First-principles data

ωB97M-V//ωB97X-D3(BJ) predicts that the gas-phase dissociative electron attachment e⁻ + ZnMeI → ZnI + CH3⁻ (remark: not checked against measurements) has a 0 K thermochemical threshold energy of 3.03 eV.
r²SCAN molecular dynamics gives the recoil ejection of SiCl from the surface of Si0.5Ge0.5(100)-(2×1):Cl surface with one Cl bonded to each dimer atom (kick along the outward normal to the group SiCl as a whole, which has 1 Si-Si and 2 Si-Ge bonds to the surface and whose Si lies 2.05 Å below the highest atom, 1.22 nm² cell at 0 K, one trajectory after a recoil of 7.958 eV) a potential energy gain after 12.23 fs of 1.12 eV, a potential energy gain after 23.89 fs of 2.84 eV, a potential energy gain after 37.22 fs of 4.24 eV, a potential energy gain after 57.04 fs of 5.10 eV, a potential energy gain after 74.9 fs of 5.15 eV and a potential energy gain after 99.19 fs of 5.53 eV.
r2SCAN predicts that an O atom (neighbours Zn at 1.90 Å (which has 4 O), Zn at 1.96 Å (4 O), Zn at 1.98 Å (4 O), Zn at 2.05 Å (5 O); 2.6 Å from the defect) at interstitial H (charge -1; as H on metal; nearest metals Zn at 1.6 Å, Zn at 1.7 Å, Zn at 2.5 Å, Zn at 2.9 Å and Zn at 3.1 Å) in amorphous InGaZnO4 of low density (5.53 g/cm³) (remark: such values missed their lab check; a learned potential made the glass; usually not the lowest form at this charge; includes a lasting rearrangement of the glass) has a ¹⁷O QCC (C_Q) of 2.42 MHz and an EFG tensor asymmetry of 0.44.
HSE06 gives wurtzite Ga0.75Sc0.25N doped with 12.5% B on the cation sites (σ = 0, single SQS configuration, Ga30Sc12B6N48) (remark: the same calculation in r2SCAN+rVV10 missed its lab check) a basal-plane high-frequency permittivity ε_∞,11, 3 ∥ c of 5.39 and an electronic contribution-only relative permittivity ε_∞,33, 3 ∥ c of 5.51.
r²SCAN-D4//ωB97X-D3(BJ) predicts that the dipolar dissociation (DD) channel e + SiCl2(C2H4) → Cl⁻ + [SiCl(C2H4)]⁺ + e (gas phase, rearranged cation) (remark: not checked against measurements) has a 0 K thermochemical threshold energy of 8.43 eV.
r2SCAN predicts that W migration by the interstitial mechanism in TiB2 (space group P6/mmm) has a Bader charge on W in the most stable configuration of 0.96 e, a magnetic moment of W in the lowest-energy state of 0.0 Bohr magnetons, a relaxation volume in the lowest-energy state of 20.7 Å3, a closest W-B contact in the lowest-energy structure of 2.32 angstrom and a closest W-Ti contact in the lowest-energy structure of 2.48 angstrom.
r²SCAN+rVV10 gives one Ar atom in Al3O3N with an amorphous structure (site of lowest insertion energy in one supercell, nearest atom of the unperturbed glass 2.48 Å from its center, tightest contact Ar–O 2.71 Å, thermal motion neglected) (remark: a learned potential made the glass) an argon partial charge from Bader analysis of -0.04 e, a largest atomic displacement u_max (glass atoms only) of 0.26 angstrom and a glass-network distortion energy ΔE_dist of 0.26 eV.
r²SCAN+rVV10 gives an O atom (in C3H9O3Si; bonded to O and Si; accepting an H bond from O) of the adsorbed product of the step O-SiMe3* + O3 → O-SiMe2(OOOMe)* (earlier: SiMe3(NMe2) binds at O-H and loses NMe2 as HNMe2) on silanol-terminated SiO2 (α-cristobalite, (101) face) with 4.9 single ≡Si–OH sites per nm² (adsorbate coverage of 0.61 per nm²) (remark: the product may have lower forms) a bonded O–O distance of 1.46 angstrom, an oxygen–silicon bond length of 1.71 angstrom, a hydrogen-bond distance to the H of the donor O–H group of 1.93 angstrom and a height relative to the topmost heavy atom of the surface before adsorption of 2.0 angstrom.
r²SCAN ΔSCF on r²SCAN+rVV10 geometries gives a Si atom (bonded to O and 3 C) of intact adsorbed SiMe3(OMe) on clean α-Al2O3(0001) slab (adsorbate coverage of 0.73 per nm²) (remark: its lab check passed, but had no case like this; at best metastable, as a reacted form is lower) a binding energy E_b of the silicon 2p3/2 level with respect to the vacuum level of the surface without adsorbates (calibrated to one measured line) of 106.78 eV.
CCSD(T)//ωB97X-D3(BJ) predicts that SiH3N(CH3)2 + SiH4 → Si2H6 + HN(CH3)2 (silylation, gas phase) (remark: not checked against measurements) has a heat of reaction ΔH at 298 K of 50.0 kJ/mol.
harmonic transition-state theory on RPBE//rev-vdW-DF2 predicts that the elementary step *C2H5 → *CH3CH + *H on the Ni/Si-terminated (010) facet of NiSi in the cell setting with b < a < c has a log10(k_f/s⁻¹) at 200 °C of 0.0, a log10(k_f/s⁻¹) at 300 °C of 2.3, a log10(k_f/s⁻¹) at 400 °C of 3.9 and a log10 k_b (s⁻¹ per site, unit coverages) at 300 °C of 2.5.
transition-state theory on optB88-vdW//r²SCAN+rVV10 gives benzaldehyde adsorbed on clean Cu(111) surface (lateral cell area 0.88 nm², under 10 Pa of gas) (remark: not checked against measurements) a log10 θ_eq of the intact molecule at 250 °C, neglecting reactions of -10.0.